Simulation summary

Formula & Symmetry & Case & Method & Remark & Result & experimental value \\
\hline
Sn₄Ag₃ & C2/m, no. 12 & - & DFT (PBEsol) & - & bulk elastic modulus 72 GPa & - \\
SnGdO & P4/nmm, no. 129 & - & PBEsol+D3(BJ)+U+SOC & doubtful & electronic DOS in a window of about ±0.4 eV centered on the Fermi energy 0.249 states/eV per atom & - \\
rock salt SnSe & Fm3̄m, no. 225 & (110) face, 14.7 Å film & r2SCAN meta-GGA & - & WF 4.2 eV & SnSe (Pnma): work function 3.9 eV \\
ZnKRb₃P₂ & R3m, no. 160 & - & r2SCAN meta-GGA & - & theoretical largest Eg near the Fermi energy 1.179 eV; theoretical highest occupied to lowest unoccupied eigenvalue gap 1.179 eV & - \\
Ta₂FeS₆ & C2/m, no. 12 & 2D sheet, 2 layers & rVV10 & - & electronic DOS in a window of about ±0.2 eV centered on the Fermi energy 0.320 states/eV per atom; near-EF spin polarization -51.69 %; highest spin magnetic moment among all atomic sites 2.128 μ_B & - \\
Sn₂ZrS₅Se & Cm, no. 8 & - & HISS & - & theoretical bandgap 1.6 eV & - \\
ScHCl & R3̄m, no. 166 & neutral point defect V_{Cl}, 24-atom cell & r2SCAN+D3(BJ)-ATM & - & electronic DOS in a window of about ±0.4 eV centered on the Fermi energy 0.201 states/eV per atom & - \\
CuPSe & Pnma & - & HSE06 hybrid DFT & - & theoretical bandgap 0.0 eV & - \\
SnGa₄Zn₃Ba₂ & P4̄m2, no. 115 & neutral point defect V_{Ga} (site 2 of 3), 30-atom cell, from the pure elements & DFT (PBEsol) & - & defect formation enthalpy ΔHf 1.1 eV & - \\
Au3In4Sn2 & I-4m2 & (100) surface, 7.0 Å film & HSE06 hybrid DFT & doubtful: the cell's symmetry or starting geometry may have kept it from a lower structure & WF 4.3 eV & - \\
Ge₂BiSbSe₅ & Cm, no. 8 & - & DFT-LDA & doubtful: the gap is so narrow that the bands may be crossed or inverted & theoretical bandgap 0.1 eV & - \\
CoLa₂Ba & R3m, no. 160 & - & DFT (PBEsol) & - & electronic DOS in a window of about ±0.4 eV centered on the Fermi energy 1.036 states/eV per atom & - \\
Al₄ZnO₇ & C2/c, no. 15 & neutral point defect Hᵢ, 48-atom cell, from the pure elements & r2SCAN meta-GGA & - & defect formation enthalpy ΔHf 2.9 eV & - \\
Rh₂Au₂Sr₃Ge₄ & C2/m, no. 12 & - & TM & - & electronic DOS in a window of about ±0.4 eV centered on the Fermi energy 0.469 states/eV per atom & - \\
Ge₃Si₈C & Cm, no. 8 & neutral point defect V_{Ge} (next to 2 Ge and 2 Si), 36-atom cell & GFN1-xTB (tight binding) & - & electronic DOS in a window of about ±0.4 eV centered on the Fermi energy 0.240 states/eV per atom & - \\
Sc8Bi3AsTe4 & R-3m & neutral Bi-on-Te antisite (site 1 of 2), 32-atom cell, from the pure elements & r2SCAN meta-GGA & - & defect formation enthalpy ΔHf 1.1 eV & - \\
CuNiCa₂ & R3m, no. 160 & (112̄0) face, 6.1 Å film & r2SCAN meta-GGA & - & mean nearest-neighbour (NN) spacing 2.608 Å; film thickness t from the outermost nuclear positions 4.060 Å; closest atom–atom distance 2.289 Å & - \\
GaSBr & Pmn2₁, no. 31 & - & MACE-MPA-0+D3(BJ) (machine-learned potential) & - & E_f -1.0 eV/atom & - \\
SnSi₃ & Pm, no. 6 & point defect Pb_{Sn} (site 3 of 3), 1 in 6 & r2SCAN meta-GGA & - & a-axis length 7.064 Å; cell length b 3.993 Å; length of lattice vector c 9.954 Å; average bond length at the dopant site (4 nearest neighbors) 2.675 Å; change in average atomic volume 0.423 % & - \\
Zn₂HgS₂Se & P3m1, no. 156 & - & HISS+SOC & - & electron band mass 0.15 mₑ & - \\
BiAu₄Ba & F4̄3m, no. 216 & point defect Ag_{Au}, 1 in 16 & optPBE-vdW & doubtful: it includes the strain energy of another functional's geometry & substitution energy E_sub 0.1 eV & - \\
VO₂ & P1̄, no. 2 & (010) face, 5.0 Å film & HSE06 hybrid DFT & - & ionization energy 6.4 eV & - \\
Co₂Ir & P6̄m2, no. 187 & (112̄0) face, 5.2 Å film & HISS & not the ground state & electronic DOS in a window of about ±0.2 eV centered on the Fermi energy 0.169 states/eV per atom & - \\
ZnCsAs & P6̄m2, no. 187 & (112̄0) face, 4.2 Å film & DFT (PBEsol) & - & theoretical bandgap 1.3 eV & - \\
In3P2Sb & P3m1 & neutral P interstitial, 48-atom cell & optPBE-vdW & doubtful: the moment doesn't fit the electron count, so bands are partly filled on this k-mesh & net magnetic moment of the simulation cell (spin only) 0.556 μ_B; highest spin magnetic moment among all atomic sites 0.079 μ_B & - \\
YLa₄Se₅ & I4/mmm, no. 139 & point defect Cl_{Se} (next to 6 La), 1 in 25 & HSE06 hybrid DFT & - & electronic DOS in a window of about ±0.4 eV centered on the Fermi energy 0.432 states/eV per atom & - \\
Mg2ZrPt9 & P4/mmm & neutral Mg vacancy, 24-atom cell, from the pure elements & OFR2 & doubtful: it includes the strain energy of another functional's geometry & defect formation enthalpy ΔHf 3.4 eV & - \\
D022 Al₃Ti & - & point defect As_{Al} (site 1 of 2), 1 in 27 & r2SCAN+rVV10 & - & electronic DOS in a window of about ±0.4 eV centered on the Fermi energy 0.353 states/eV per atom & - \\
Al₄La₃Si₆ & P3̄m1, no. 164 & - & DFT (PBEsol) & - & electronic DOS in a window of about ±0.4 eV centered on the Fermi energy 0.360 states/eV per atom & - \\
TiFeNiAl & F-43m & neutral Ni vacancy, 32-atom cell & r2SCAN meta-GGA & - & mean radial shift ⟨Δr⟩ of the defect's first neighbours (negative if inward) -0.093 Å; largest atomic shift in the host crystal 0.173 Å & - \\
IrCoF₆ & R3̄, no. 148 & - & DFT (PBEsol) & - & electronic DOS in a window of about ±0.4 eV centered on the Fermi energy 0.776 states/eV per atom; near-EF spin polarization -55.88 %; highest spin magnetic moment among all atomic sites 2.743 μ_B & - \\
MnAuCs₂Br₆ & I4/mmm, no. 139 & - & HISS & - & reciprocal of the direction-averaged inverse hole effective mass 0.371 mₑ; highest spin magnetic moment among all atomic sites 4.183 μ_B & - \\